{"compound": "dissociative electron attachment to gas-phase Ge(SH)4 producing Ge(SH)3⁻ and SH", "method": "ωB97M-V//ωB97X-D3(BJ)", "remark": "not checked against measurements", "thermodynamic threshold energy at 0 K [eV]": 0.19}
{"compound": "SiClF adsorbed at the (011) face of PtSi with Si termination (axis convention b < a < c)", "method": "optB88-vdW//rev-vdW-DF2", "remark": "the same calculation in rev-vdW-DF2 missed its lab check", "E_form using HF, SiH4, HCl and H2 gases as references [eV]": -2.71}
{"compound": "gas-phase dissociation AlCpMe2 → AlCpMe + CH3", "method": "PBE0-D3(BJ)//ωB97X-D3(BJ)", "remark": "not checked against measurements", "D_0 [eV]": 3.16}
{"compound": "polar orthorhombic (Pca21) HfO2 with Si on 6.25% of the cation sites and Ce on 6.25% of the cation sites", "system": "unstressed, one Hf28Si2Ce2O64 special quasi-random structure, single-domain, long axis labelled 1, positive 3 along the polarization relative to the fluorite parent phase", "method": "r2SCAN+rVV10", "remark": "not checked against measurements", "elastic modulus C44 [GPa]": 84, "elastic modulus C55 [GPa]": 54, "elastic modulus C66 [GPa]": 101}
{"compound": "hydroxylated (0001) surface of α-Al2O3 at a bridging OH coverage of 15.3 nm⁻²", "system": "band of the O-H stretch of hydrogen-bonded OH bonded to two Al (one mode per cell) at the reacting site before the step O-H* + Hf(OMe)4 → O-Hf(OMe)3* + MeOH, A_cell = 1.4 nm²", "method": "rev-vdW-DF2", "remark": "such values missed their lab check in r2SCAN+rVV10", "ν̃_harm [cm^-1]": 3428}
{"compound": "fluorinated m-ZrO2(-111) with 18.0 F/nm²", "system": "ligand transfer F* + Si(CH3)4 → CH3* + SiF(CH3)3, which hands CH3 to a top Zr atom (originally bonded to 5 F and 3 O), A = 1.33 nm² per surface cell", "method": "rev-vdW-DF2//r2SCAN+rVV10", "remark": "not checked against measurements; the starting site has a lower form; the surface is metastable, as it has a lower form", "adsorption energy before reaction (negative if bound) [eV]": -0.32, "overall reaction energy for the lowest-energy surface structure found, separated reactants to separated products [eV]": 0.71}
{"compound": "beta-silicon nitride", "space_group": "P63/m", "system": "Zn at the Si position, direction-averaged, defect charge -2, carrier-phonon scattering not included", "method": "r2SCAN + T-matrix and Boltzmann transport", "remark": "this method missed its lab check on dopants that give free carriers; the defect's scattering is probably a little low; may not be converged in the phonon mesh; this method makes the pure crystal's conductivity far too high; a defect's relative effect may be much too large", "defect density required to reduce the lattice thermal conductivity by 10% at room temperature [cm⁻³]": 3.1e+18, "defect density required to reduce the lattice thermal conductivity by 50% at room temperature [cm⁻³]": 4.8e+19}
{"compound": "amorphous In-Ga-Zn oxide (In:Ga:Zn = 3:2:1)", "system": "O atom (bonded to 3 In and 1 Ga; 3.33 Å from the defect) at an O vacancy holding one H (charge -1; as H on metal; the missing O was bonded to 2 In and 2 Ga; nearest metals In at 2.0 Å, In at 2.3 Å, Ga at 2.3 Å, Ga at 2.3 Å and In at 2.9 Å)", "method": "r2SCAN meta-GGA", "remark": "such values missed their lab check; a learned potential made the glass; it may ionize in a larger cell; metals trap two of the electrons, and in HSE06 such forms are almost never as stable as charge +1", "¹⁷O C_Q [MHz]": 1.29, "quadrupole asymmetry parameter η": 0.64}
{"compound": "Cl on an outer site of N in free-standing monolayer MoSi2N4", "method": "rev-vdW-DF2", "remark": "such values missed their lab check", "(0/1-) defect level above the top of the valence band [eV]": 1.39, "(0/1-) defect level below the bottom of the conduction band [eV]": 0.37, "(0/-1) transition level referenced to vacuum [eV]": -4.19}
{"compound": "pristine iridium (111) substrate", "system": "Cl atom (bonded to Ta, and to Ir of the surface; one of 4 alike) of intact adsorbed TaCl5, at a coverage of 0.98/nm²", "method": "r2SCAN+rVV10", "d_Cl-Ta [angstrom]": 2.56, "adsorbate–surface Cl–Ir bond length [angstrom]": 2.41, "Δz above the uppermost heavy atom of the adsorbate-free surface [angstrom]": 2.4}
{"compound": "amorphous In-Zn oxide (In:Zn = 1:3)", "method": "HSE06 hybrid DFT", "remark": "a learned potential made the glass", "In character of the highest occupied state [%]": 1, "Zn character of the highest occupied state [%]": 19, "O character of the highest occupied state [%]": 80}
{"compound": "H interstitial in low-density amorphous InGaZnO4 (5.53 g/cm³)", "system": "model 6 (168 atoms/cell), Fermi level at EC, reservoir ½H2", "method": "HSE06 (relaxed in HSE06)", "remark": "a learned potential made the glass; not checked against measurements", "defect formation energy at the lowest-energy site, q = +1 [eV]": -0.80, "energy of formation at the most favourable site (charge -1, only the hydride included at -1) [eV]": 0.51}